Calculated properties

| crystal | space group | method | result |
|---|---|---|---|
| AgScTe3 | P21/m | r²SCAN+rVV10 | average QTAIM atomic volume of Ag 22.5 Å3; average QTAIM atomic volume of Sc 12.1 Å3; average QTAIM atomic volume of Te 36.7 Å3 |
| Pt4AlSi3 | Pm | r2SCAN | single-crystal elastic constant C11 295 GPa; single-crystal elastic constant C12 148 GPa; single-crystal elastic constant C13 116 GPa; single-crystal elastic constant C22 252 GPa; single-crystal elastic constant C23 158 GPa; single-crystal elastic constant C33 300 GPa |
| La2TiPd3As4 | P-4m2 | r2SCAN | net spin moment 0.12 μB per atom |
| Li6NI3 | I4/m | r2SCAN | nitrogen 2p occupation number per atom 5.1; occupied N 2p band center relative to the valence band maximum -0.21 eV; iodine 5p occupation number per atom 5.6; occupied I 5p band center relative to the valence band maximum -2.76 eV |
| Ti8NiAu3 | P4/mmm | r2SCAN | d ln μ/d ln V of the magnetic moment μ 9.10; modulus of hydrostatic compression 147 GPa |
| TaNb2S6 | C2/m | r²SCAN+rVV10 | reflectance at 450 nm 24 %; reflectance at 550 nm 33 %; reflectance at 633 nm 43 %; reflectance at 650 nm 44 % |
| Pd4Cu2Au3 | C2/m | r2SCAN | σ_abs/V for a small spherical nanoparticle in water at λ = 400–700 nm 20 μm²/μm³; σ_abs/V for a small spherical nanoparticle in water at λ = 700–1350 nm 4.4 μm²/μm³ |
| CaIn2Sb2 | R-3m | r²SCAN+rVV10 | interband transition threshold 0.90 eV; α_s (opaque sample) 58 %; T_lum (film thickness 10 nm) 27 %; hyperbolic window width 0.00 eV; average imaginary part of the interband relative permittivity (800–2500 nm) 1.7 |
| C4H12N4O6 | C2/c | r²SCAN+rVV10 | ΔH_f -0.36 eV/atom |
| Sr3Ni4Sn4 | I-43m | r2SCAN | color coordinate L* 76; CIE a* 1; b* 4; CIELAB chroma C* 4 |
| ZrVCo | Amm2 | r2SCAN | maximum sphere-projected spin moment 0.82 μB |
| Tl5MnCl8 | Cmmm | r²SCAN+U+rVV10 | nearest-neighbour Mn–Cl distance 2.33 angstrom; nearest-neighbour Tl–Cl distance 3.14 angstrom |